the Bethe-Salpeter equation (on r²SCAN's bands) predicts that Sc3IrO6 [R-3] has a Bethe-Salpeter binding energy E_b of the first singlet exciton of 1.363 eV, a singlet–triplet energy gap ΔE_ST of 407.4 meV, an oscillator strength of the first bright exciton along its strongest polarization direction of 0.5 per nm³, a total oscillator strength f_tot of the first bright exciton of 0.15 per nm³, an offset above S_1 of the lowest singlet exciton that is not optically dark of 1050 meV and an E(first bright exciton) − E(S_1) of 1179 meV.

the Bethe-Salpeter equation (on r²SCAN's bands) predicts that GeNbCl5F3 [P-1] has a Bethe-Salpeter binding energy E_b of the first singlet exciton of 2.528 eV, a singlet–triplet energy gap ΔE_ST of 517.4 meV and an offset above S_1 of the lowest singlet exciton that is not optically dark of 1931 meV.

the Bethe-Salpeter equation (on r²SCAN's bands) predicts that karrooite (magnesium dititanate) [Cmcm] has a Bethe-Salpeter binding energy E_b of the first singlet exciton of 0.710 eV, an E(first bright exciton) − E(S_1) of 186 meV, an offset above S_1 of the lowest singlet exciton that is not optically dark of 186 meV, a total oscillator strength f_tot of the first bright exciton of 2.29 per nm³, an oscillator strength of the first bright exciton along its strongest polarization direction of 6.9 per nm³ and a singlet–triplet energy gap ΔE_ST of 36.2 meV.

the Bethe-Salpeter equation (on r²SCAN's bands) predicts that InAsF6 [R-3] has a Bethe-Salpeter binding energy E_b of the first singlet exciton of 1.217 eV, a singlet–triplet energy gap ΔE_ST of 824.7 meV, an oscillator strength of the first bright exciton along its strongest polarization direction of 4.3 per nm³, a total oscillator strength f_tot of the first bright exciton of 1.42 per nm³, an offset above S_1 of the lowest singlet exciton that is not optically dark of 0.000 meV and an E(first bright exciton) − E(S_1) of 0.000 meV.